DFT results

[r2SCAN meta-GGA] Mo₃Sb₇ (Im-3m, cubic), spin polarization neglected: volume = 22.3 Å³ per atom
[r2SCAN meta-GGA] La₂Th₃Ge₃C (P6₃/mcm, hexagonal): volume = 25.7 Å³ per atom
[HSEsol] Ag₁₅CuCd₈Ge₈OSe₃₁ (P1, triclinic): net magnetic moment = 0.00 μB per atom
[r2SCAN+rVV10] CsPaP₂ (R-3m, rhombohedral): density = 5.78 g/cm³, energy above competing phases = -7 meV/atom, cohesive energy = 4.68 eV/atom
[the study of a defect (r2SCAN, against HSE06's band edges)] wurtzite GaAs (P63mc), Zn on Ga's site: defect's formation energy in mid-gap, under the growth that favours it = -0.24 eV
[r2SCAN+rVV10] Rb₃₁Ga(BF₄)₂Br₂₄Cl₆ (R3m, rhombohedral): volume = 35.1 Å³ per atom
[r2SCAN+rVV10] Ca4Zn2Sb2Te3 (P-3m1): density = 4.81 g/cm³, cohesive energy = 3.60 eV/atom
[r2SCAN meta-GGA] TaO(AsO₄) (P2₁/c, monoclinic): calculated band gap = 4.19 eV
[r2SCAN+rVV10] MgHg4S5 (I-4m2), (001) surface: surface energy = 0.31 J/m²
[r2SCAN meta-GGA] LiCaB₉ (P4/mmm, tetragonal), (0 0 1) face: surface energy = 2.09 J/m²
[HSE06 hybrid DFT] MgCd₅Sn₆As₁₂ (C2, monoclinic): calculated band gap with spin-orbit coupling = 0.31 eV, density = 5.38 g/cm³, energy above competing phases = 0 meV/atom
[learned potential, on a structure that it relaxed and DFT didn't] WGe₂ (I4/mmm, tetragonal), (0 0 1) face, slab: large: adsorption energy of H by a learned potential, on a structure that it relaxed and DFT didn't = -0.25 eV, adsorption energy of CO by a learned potential, on a structure that it relaxed and DFT didn't = -0.45 eV, adsorption energy of H less that of CO by a learned potential, on a structure that it relaxed and DFT didn't = 0.20 eV